Computed values

Formula  Symmetry  Functional  Computed VBM–CBM gap [eV]
Ba3In2P4  C2/c  r²SCAN  1.53